| formula | space group | case | method | valence band maximum below the vacuum level [eV] |
|---|---|---|---|---|
| hexagonal lanthanum oxysulphide | - | (112̄0) surface plane, 6.1 Å film | PBE | 4.0 |
| ordered ZnS₀.₅Se₀.₅ | R3m | (112̄0) surface plane, 3.9 Å film | RPBE | 5.9 |
| B1 magnesium monosulfide | - | (001) surface plane, 12.9 Å film | HSE06@PBE | 6.2 |
| indium monobromide | Cmcm | two-dimensional (2D) nanosheet, 3 layers | rev-vdW-DF2 | 4.7 |